Simulation summary

r²SCAN+rVV10 shifted to the HSE06 gap run on C₄H₁₀CdN₆OS₂ (space group P2/c) finished: zero-frequency electronic refractive index = 1.77, high-frequency relative permittivity = 3.13, n at 589 nm = 1.81, birefringence in the long-wavelength limit = 0.202, birefringence Δn at 589 nm = 0.217, Abbe's number = 29
r²SCAN+rVV10 run on KGaAl₂Br₈ (space group R3̄) finished: dNN(Al–Br) = 2.30 Å, dNN(Ga–Br) = 3.13 Å, dNN(K–Br) = 3.65 Å